Simulation summary

Within HSE12s, a two-dimensional structure of Mn2PbI6 (space group C2/m, No. 12) (2-layer stack) is found to have a net magnetic moment of 1.11 μB per atom.
Within r²SCAN, a neutral chromium vacancy defect (v_Cr) in Cr2CaB6 (space group Immm, No. 71) (simulation box of 27 atoms) is found to have a density of states within about 0.4 eV of the Fermi level of 0.330 states/eV per atom.
Within PBEsol, Cr substituting for Cd in wurtzite CdSe (space group P63mc) (1 in 18) is found to have a substitution energy of 1.59 eV.
The (0 1 0) facet of Cu2LaF6 (space group C2/m, No. 12) (6.1 Å thick layer) was studied in r²SCAN, where its ionization potential equals 4.98 eV.
Within OFR2, Ni2PtPdSi4 (space group Pm, No. 6) is found to have a volume of 13.4 Å³ per atom.
A neutral nitrogen vacancy defect (v_N) (next to 3 Al and 1 In) in ordered Sc0.375In0.25Al0.375N (space group P3m1, No. 156) (simulation box of 48 atoms) was studied in PBEsol, where its net spin moment of the cell equals 0.997 μB and its largest spin moment on one atom equals 0.043 μB.
Within SG4, scandium incorporated on the yttrium sublattice (Sc_Y) in CuY2Mg3 (space group R-3m, No. 166) (1 of 8 replaced) is found to have a substitution energy of 0.24 eV.
The (10-10) facet of PdCrP (space group P-62m, No. 189) (5.5 Å thick layer) was studied in PBEsol, where its work function equals 4.31 eV.
Within PBEsol, a neutral magnesium vacancy defect (v_Mg) in CeMg (space group Pm-3m, No. 221) (simulation box of 32 atoms) is found to have a spin polarisation near the Fermi level of 49.48 %, a net spin moment of the cell of 11.14 μB and a largest spin moment on one atom of 0.662 μB.
Within LDA, Co4ScSb2 (space group P42/mnm, No. 136) is found to have a net magnetic moment of 0.49 μB per atom.
The (110) surface of RuPt5 (space group P4/mmm) (5.8 Å film) was studied in r²SCAN, where its surface energy equals 2.26 J/m².
The (100) surface of Sr2MgZnBi4 (space group I-4m2) (9.1 Å film) was studied in r2SCAN+SOC (remark: doubtful: it includes the strain energy of another functional's geometry), where its surface energy equals 0.48 J/m².